Calculated properties

HSE06 on r2SCAN geometries run on interstitial Ru in amorphous LaAlO₃, charge state +2, E_F at midgap, averaged over the lowest-energy site of each cell (remark: not checked against measurements; a learned potential made the glass) finished: solution energy (against a free Ru atom) = -3.21 eV
rev-vdW-DF2 on r2SCAN+rVV10 geometries run on amorphous SiO₂ (low density), one CO2 molecule, min.-energy site, 1 cell, d(center–nearest atom) = 2.93 Å in pristine glass, min. contact d(C···O) = 2.94 Å (remark: not checked against measurements; the glass is a bond-switching model) finished: solution energy (from the free gas, negative if bound) = -0.36 eV